DFT results

Task: estimate the B2GP-PLYP-D3(BJ)//ωB97X-D3(BJ) result for dissociative electron attachment to gas-phase Ti(O)H2 yielding Ti(O)H⁻ + H (remark: not checked against measurements).
Answer: thermochemical reaction threshold ΔE(0 K) 1.63 eV

Task: estimate the harmonic transition-state theory on optB88-vdW//rev-vdW-DF2 result for the reaction Mo(CO)4* → Mo(CO)3* + CO* on Mo(111) (remark: the same calculation in rev-vdW-DF2 missed its lab check on barriers).
Answer: log10 k_fwd (s⁻¹) at 200 °C 12.4, log10 k_fwd (s⁻¹) at 300 °C 12.5, log10 k_fwd (s⁻¹) at 400 °C 12.6 and log10 of the reverse rate constant in s⁻¹ at 300 °C, per site at unit coverages 9.4

Q: What does r2SCAN ΔSCF on r2SCAN+rVV10 geometries give for a Cl atom (bonded to Al, and to Ga of the surface) of intact adsorbed AlCl3 on a-InGaZnO4 (6.9 OH/nm²) (coverage 0.86 × 10¹⁴ cm⁻²) (remark: not checked against measurements; one small patch, and a learned potential made the glass; the surface is metastable, as it has a lower form; a bond of the surface opens)?
A: The ΔE_B(Cl 2p3/2) relative to Al-bonded Cl in AlCl3 gas is -2.39 eV, the initial-state contribution to the Cl 2p3/2 core-level shift relative to Cl bonded to Al in gas-phase AlCl3 is -0.94 eV and the final-state component ΔE_final of the Cl 2p3/2 shift from Cl bonded to Al in AlCl3 gas is -1.45 eV.

Q: What does r2SCAN-D4//ωB97X-D3(BJ) give for the gas-phase bond fission of InFCl yielding InCl + F (remark: not checked against measurements)?
A: The D_0 is 2.89 eV.

Q: What does r2SCAN ΔSCF on r2SCAN+rVV10 geometries give for a Si atom (in H4NSi2; bonded to H and N, and to 2 N of the surface) of reacted trisilylamine (split into SiH2 (on N and Ta), 3 × H (on Ta) and H4NSi2 (on N and Ta)) on bare, distorted (100) surface of cubic TaN (coverage 0.65 × 10¹⁴ cm⁻²) (remark: its lab check passed, but had no case like this; the thin slab distorts; the surface is metastable, as it has a lower form; the slab is probably too thin, so it may be 0.4 eV off; other products may be lower)?
A: The Si 2p3/2 binding energy (referenced to the Fermi level, calibrated to one measured line) is 101.35 eV.

Task: estimate the DFT-HSE06 result for an interstitial H2O (molecular or as 2 OH) in a-In-Ga-Zn-O with In:Ga:Zn = 3:1:2 (at a site beside a void where it rests at charge 0 as two hydroxyls, with O bonded to In at 2.19 Å, In at 2.21 Å, In at 2.27 Å, and O bonded to Zn at 2.03 Å, In at 2.10 Å, Fermi level at the conduction band minimum, against water vapour) (remark: a learned potential made the glass; not checked against measurements, and a related check on crystals missed; without dispersion; one site in one model; includes a lasting rearrangement of the glass).
Answer: formation energy in charge state 0 -1.19 eV

Task: estimate the r2SCAN with HSE06 band edges result for Ag on Y's site in cubic Y2O3 (Ia-3) (on the 8a site with 6 O neighbours at a mean 2.28 Å, in the growth that favours it most, with chemical potentials relative to the elements of 0 eV for Ag and -8.04 eV for Y) (remark: not checked against measurements).
Answer: defect formation energy with E_F halfway between the VBM and CBM 1.50 eV

Task: estimate the rev-vdW-DF2//r2SCAN+rVV10 result for (3-aminopropyl)triethoxysilane adsorbed on Si(100)-(2×1), with one Cl on each dimer atom (adsorbed without dissociation, 0.42/nm²) (remark: not checked against measurements).
Answer: E_ad (negative values indicate attraction to the surface) -0.86 eV